| compound | symmetry | method | result |
|---|---|---|---|
| KFeOHF3 | #62 | r2SCAN | maximum magnetic moment on an individual atom 3.91 μ_B; net magnetization 0.00 T; E(lowest non-FM order) − E(FM) -149 meV per magnetic atom |
| NaFeSe2O8 | #12 | r2SCAN | maximum magnetic moment on an individual atom 3.92 μ_B; net magnetization 0.00 T; E(lowest non-FM order) − E(FM) -13 meV per magnetic atom |
| UThN2 | #166 | r2SCAN | maximum magnetic moment on an individual atom 1.48 μ_B; net magnetization 0.33 T; magnitude of the spin polarisation P at the Fermi energy 29 %; E(lowest non-FM order) − E(FM) 5 meV per magnetic atom |
| PdCsCl3 | #221 | r²SCAN+rVV10 | maximum magnetic moment on an individual atom 0.74 μ_B; net magnetization 0.00 T |